Simulation summary

Task: estimate the HSEsol result for Ta<sub>2</sub>O<sub>5</sub> in Pbam, #55.
Answer: calculated widest band gap in the vicinity of the Fermi level 4.405 eV and calculated energy gap between occupied and unoccupied states 4.405 eV
In experiments on Ta2O5 (phase not stated), the band gap is 4.2 eV (300 K).

Task: estimate the PBE result for a (001)-oriented surface of perovskite LaTiO<sub>3</sub> in Pnma, #62 (11.0 Å film) (remark: doubtful: it includes the strain energy of another functional's geometry).
Answer: surface energy per unit area 1.12 J m-2

Task: estimate the PBE result for Zn3CdTe2Se2 in Fmm2.
Answer: density ρ 5.353 g/cm³, mean distance to the closest neighbouring atom 2.576 Å, unit-cell edge length a 8.588 Å, lattice constant b 8.622 Å, unit cell dimension c 12.09 Å and mean bond length at the Cd site for 4-fold coordination 2.757 Å

Q: What does r2SCAN give for a P dopant on a Si site (next to 1 Ge and 3 Si) in GeSi<sub>3</sub> in P3m1, #156 (1 in 27) (remark: doubtful)?
A: The substitution energy E<sub>sub</sub> is 0.36 eV.

Q: What does PBEsol give for In<sub>2</sub>GaPAs<sub>2</sub> in P3m1, #156?
A: The incompressibility is 63 GPa.

Q: What does MS2 give for Li4GeO4 in Cmcm (remark: doubtful: it includes the strain energy of another functional's geometry)?
A: The formation energy is -2.00 eV per atom.

Q: What does PBE give for WSiC<sub>2</sub> in P3m1, #156?
A: The formation energy is 0.21 eV per atom.

Q: What does LAK give for Ag4BC3 in P-6m2 (remark: doubtful: it includes the strain energy of another functional's geometry)?
A: The formation energy is 0.73 eV per atom.

Q: What does PBE give for a Cd dopant on a Zn site in NaTl-type LiZn in Fd-3m, #227 (1 in 16)?
A: The unit-cell edge length a is 6.201 Å, the mean distance between the dopant and its 8 nearest neighbours is 2.762 Å and the change in cell volume per atom is 1.829 %.

Q: What does PBEsol give for Ti<sub>2</sub>Ru<sub>3</sub>RhAl<sub>2</sub> in P4/mmm, #123?
A: The unit-cell edge length a is 3.035 Å and the unit cell dimension c is 11.99 Å.

Task: estimate the LDA result for the (11-20) surface of MgCdS2 in R3m (8.1 Å film) (remark: doubtful: it includes the strain energy of another functional's geometry).
Answer: surface energy per unit area 0.63 J m-2

Q: What does PET-OMat-S+D3(BJ) (machine-learned potential) give for a Na dopant on a Cs site in CsRb<sub>3</sub>H<sub>4</sub> in Pm-3m, #221 (1 in 4)?
A: The substitution energy E<sub>sub</sub> is 0.21 eV.